Computed values

At the DFT-r2SCAN level, trigonal barium rhodium iridium phosphide (BaRhIrP2) in P3121 shows a ρ of 8.35 g/cm^3, an E_hull (compound itself excluded from the hull) of 39 meV per atom and a cohesive energy (E_coh) of 5.29 eV per atom.
According to DFT-HSE06, orthorhombic molybdenum technetium aluminum boride (MoTc3AlB4) in Pmm2 has a ρ of 8.34 g/cm^3.
At the DFT-r2SCAN level, monoclinic cesium tin bismuth arsenide (Cs2SnBiAs) in C2/m shows a ρ of 4.90 g/cm^3, an E_hull (compound itself excluded from the hull) of 4 meV per atom and a cohesive energy (E_coh) of 2.47 eV per atom.
According to DFT-r2SCAN, hexagonal ruthenium boride (Ru3B) in P-6m2 has a ρ of 11.00 g/cm^3, an E_hull (compound itself excluded from the hull) of 86 meV per atom, a cohesive energy (E_coh) of 6.36 eV per atom and a DOS(E_F) of 0.77 per eV per atom.
According to DFT-PBEsol, BaIn2Cl6 in R-3 has a ρ of 2.84 g/cm^3.
According to DFT-r2SCAN, monoclinic Y4N2S3 in C2/m has a ρ of 4.17 g/cm^3, an E_hull (compound itself excluded from the hull) of -22 meV per atom and a cohesive energy (E_coh) of 6.12 eV per atom.
At the r²SCAN+rVV10 level, triclinic sodium yttrium chloride (NaYCl4) in P-1 shows a ρ of 2.88 g/cm^3, an E_hull (compound itself excluded from the hull) of -4 meV per atom and a cohesive energy (E_coh) of 4.31 eV per atom.
According to DFT-r2SCAN, trigonal cobalt aluminum silicide (Co3Al2Si4) in P-3m1 has a ρ of 4.80 g/cm^3, an E_hull (compound itself excluded from the hull) of 70 meV per atom, a cohesive energy (E_coh) of 4.80 eV per atom and a DOS(E_F) of 0.50 per eV per atom.
According to DFT-r2SCAN, rhombohedral lithium barium magnesium silicide (Li2BaMg2Si2) in R-3m has a ρ of 2.70 g/cm^3, an E_hull (compound itself excluded from the hull) of -5 meV per atom, a cohesive energy (E_coh) of 2.93 eV per atom and a DOS(E_F) of 0.06 per eV per atom.
According to DFT-r2SCAN, K3Lu(PO4)2 in P-3m1 has a ρ of 3.91 g/cm^3, an E_hull (compound itself excluded from the hull) of 8 meV per atom and a cohesive energy (E_coh) of 5.40 eV per atom.
According to optB86b-vdW, tetragonal PbNa2SeBr2 in I4/mmm has a ρ of 4.90 g/cm^3 and an E_hull (compound itself excluded from the hull) of 56 meV per atom.
According to r²SCAN+rVV10, rhombohedral La2PSe in R-3m has a ρ of 5.78 g/cm^3, an E_hull (compound itself excluded from the hull) of -12 meV per atom, a cohesive energy (E_coh) of 5.80 eV per atom and a DOS(E_F) of 0.39 per eV per atom.
According to DFT-r2SCAN, rhombohedral sodium chlorate in R3m has a ρ of 2.44 g/cm^3, an E_hull (compound itself excluded from the hull) of 172 meV per atom and a cohesive energy (E_coh) of 2.86 eV per atom. Experimentally, NaClO3 (cubic, P213) has a density of 2.49 g/cm³ (single crystal, 298 K).
According to DFT-r2SCAN, trigonal lithium yttrium copper arsenide (LiYCu2As2) in P-3m1 has a ρ of 6.29 g/cm^3, an E_hull (compound itself excluded from the hull) of 4 meV per atom, a cohesive energy (E_coh) of 4.02 eV per atom and a DOS(E_F) of 0.05 per eV per atom.
According to DFT-r2SCAN, tetragonal rhodium orthovanadate in I41md has a ρ of 5.96 g/cm^3, an E_hull (compound itself excluded from the hull) of 18 meV per atom and a cohesive energy (E_coh) of 5.41 eV per atom.
At the r²SCAN+D4 level, tetragonal bismuth platinum bromide (BiPtBr) in P4/nmm shows a ρ of 10.53 g/cm^3, an E_hull (compound itself excluded from the hull) of 82 meV per atom and a DOS(E_F) of 0.33 per eV per atom.